Simulation summary

With r2SCAN+rVV10, we obtain for the band of the C-C stretch of CH bonded to two C (mixed with the skeletal bend at CH bonded to two C; bend of CH bonded to two C; the 4th highest in wavenumber of 4 such; one mode per cell) at the reacting site after the step O-H* + SiPh(OMe)3 → O-SiPh(OMe)2* + MeOH on low-cristobalite SiO<sub>2</sub>(101) (single-silanol coverage: 4.9 nm⁻²) (1.6 nm² per periodic cell) (remark: the product may have lower forms) an average length of the bonds undergoing the stretching vibration of 1.391 Å, an interatomic force constant along the bond axis, from the Cartesian Hessian of 32.5 eV/Å² and a proportion of the band due to the named motion of 41 %.

Calculations on the band of the Si-H stretch of SiH bonded to three Si (the higher in wavenumber of 2 such; 3 modes per cell) at the reacting site after the step Si-H* + SiMe3(NMe2) → Si-SiMe3* + HNMe2 on hydrogen-terminated silicon (111) with one hydrogen atom on every surface atom (1.2 nm² per periodic cell) with GGA-PBEsol (remark: the product may have lower forms) yield an average length of the bonds undergoing the stretching vibration of 1.506 Å.